First-principles data

* Ru(0001), with a full layer of H in fcc hollows, reaction BuSH → SBu* + H* (by S-H scission; BuSH = butanethiol), 1.01 nm² cell: optB88-vdW//r²SCAN+rVV10 (remark: not checked against measurements) reaction energy (from the separated reactants to the adsorbed products) 0.18 eV
* the gas-phase protolysis Cu(iPr-amd) + CH3OH → Cu(CH3O) + HiPr-amd, HiPr-amd: N,N'-diisopropylacetamidine, iPr-amd: N,N'-diisopropylacetamidinate: ωB97M-V//ωB97X-D3(BJ) Eckart tunneling factor at the highest transition state (100 °C) 1, Eckart tunneling factor at the highest transition state (200 °C) 1, Eckart tunneling factor at the highest transition state (300 °C) 1, Eckart tunneling factor at the highest transition state (400 °C) 1
* amorphous-phase In2O3, In atom (bonded to 6 O; to 5 O without the defect; 2.52 Å from the defect) at interstitial H (charge +1; as a hydroxyl; nearest metals In at 2.5 Å, In at 2.6 Å, In at 2.7 Å, In at 2.8 Å and In at 3.0 Å): HSE06 on r²SCAN geometries (remark: such values missed their lab check, which had only other elements; a learned potential made the glass) quadrupole coupling C_Q of ¹¹⁵In 316 MHz
* aqueous Mo-O scission with H2PO4⁻ as the etching species (MoO2(OH)-OMoO2OH cluster for MoO3), 3 further explicit waters, etchant at 1 mol/L, a path on which the metal first binds the new group: ωB97M-V/C-PCM//B3LYP-D4 (remark: this method missed its lab check; the vibrations don't confirm a saddle; the metal has fewer neighbors than in many solids, so may react far more easily than its film; the metal may hold too few waters; ωB97M-V's barriers on metals are below measured ones; forms with a further bridge, which can be much lower, were left out) Gibbs energy barrier at 25 °C (largest rise from the reactants or any minimum reached first) 39.9 kJ/mol, log10 of the Eyring rate per bond in s⁻¹ (25 °C, 1 mol/L of etchant) 5.8
* wurtzite-type AlN with magnesium substituted on 12.5% and tin on 12.5% of the cation sites, stress-free, one quasi-random Al36Mg6Sn6N48 cell: DFT (LDA) (remark: the same calculation in r2SCAN+rVV10 missed its lab check) optical permittivity perpendicular to c 4.89, optical permittivity along c 5.20
* amorphous multicomponent oxide with In, Ga and Zn cations in a mole ratio of 1:3:2, O atom (bonded to 1 In, 1 Ga and 1 Zn; 3.25 Å from the defect) at interstitial H (charge +1; as a hydroxyl; nearest metals Ga at 2.5 Å, Zn at 2.6 Å, Zn at 2.6 Å, Zn at 2.7 Å and Zn at 2.7 Å): DFT-r2SCAN (remark: such values missed their lab check; a learned potential made the glass) quadrupole coupling C_Q of ¹⁷O 5.40 MHz, field-gradient asymmetry η 0.33
* Σ5 (310)[001] symmetric tilt grain boundary in fluorite CoSi2: DFT-r2SCAN (remark: may include another fault beside the boundary; a lower structure may exist) radius of the largest interstitial hole, to the nearest nucleus 2.49 Å
* pseudomorphic Al0.25Ga0.75N on GaN(0001), Ga atom (bonded to 4 N at 1.95 to 1.97 Å; 4.9 Å from the defect's centre; 1.0 Å into the Al0.25Ga0.75N from the interface at the N face (000-1) of GaN) at interstitial H (charge -1; 0.3 Å into the Al0.25Ga0.75N from the interface at the N face (000-1) of GaN) in a stack: PBEsol ΔSCF on HSE06 geometries (remark: atoms' shifts narrowly missed their lab check; one small model of the interface; the alloy is an ordered stand-in) core-level Ga 2p binding-energy shift (relative to the same atom without the defect) -0.29 eV, initial-state part of the Ga 2p shift (relative to the same atom without the defect) -0.28 eV, final-state (screening) part of the Ga 2p shift (relative to the same atom without the defect) -0.01 eV